First-principles data

InGa2Al3As5P (#8) by MACE-MPA-0+D3(BJ) (machine-learned potential) -> bulk modulus 80 GPa
Ti7NbC4 (#160) by SevenNet-l3i5 (machine-learned potential) -> bulk modulus 124 GPa
CoAuGeSi (#31) by MACE-MPA-0 (machine-learned potential) -> bulk modulus 121 GPa
Si3Ge5 (#215) by PET-OMAD-S (machine-learned potential) -> bulk modulus 72 GPa
SnGeSeTe (#160) by PET-OMAD-S (machine-learned potential) -> bulk modulus 40 GPa
In5GaAs6 (#6) by MACE-MPA-0+D3(BJ) (machine-learned potential) -> bulk modulus 58 GPa
Li2BaCaH6 (Fm-3m) by MACE-MPA-0 (machine-learned potential) -> bulk modulus 53 GPa
VPd3Ni2Si2Ge (#6) by SevenNet-l3i5 (machine-learned potential) -> bulk modulus 179 GPa
K4Na2Al2AsP3 (Cm) by PET-OMat-S (machine-learned potential) -> bulk modulus 23 GPa
Fe2PtPd (#65) by EAM (force field) -> bulk modulus 194 GPa
Cs3CuO (#194) by MACE-MPA-0 (machine-learned potential) -> bulk modulus 11 GPa
NbV3O8 (#10) by SevenNet-0 (machine-learned potential) -> bulk modulus 167 GPa
HfTiV2O8 (#6) by PET-OMat-S (machine-learned potential) -> bulk modulus 78 GPa
FePtNi2 (#47) by EAM (force field) -> bulk modulus 188 GPa
rock-salt NaF by PBE -> bulk modulus 46 GPa; vs expt.: bulk modulus 48 GPa
CdI2-type MgI2 by rev-vdW-DF2 -> bulk modulus 18 GPa
LaY3Se4 (Pm-3m) by PBE -> bulk modulus 77 GPa
WMo2C3 (#187) by LDA -> bulk modulus 399 GPa
Zr3NbB8 (P6/mmm) by PET-MAD-S 1.6 (machine-learned potential) -> bulk modulus 192 GPa
BiSbTe3 (#10) by PBE+D3(BJ) -> bulk modulus 37 GPa
SnGe2SiO8 (#47) by MACE-MPA-0+D3(BJ) (machine-learned potential) -> bulk modulus 219 GPa
Na4HF3 (Pm-3m) by r2SCAN+D3(BJ) -> bulk modulus 48 GPa
WRuP2 (#31) by PET-MAD-S 1.6 (machine-learned potential) -> bulk modulus 182 GPa
In4S3 (#58) by SevenNet-0 (machine-learned potential) -> bulk modulus 25 GPa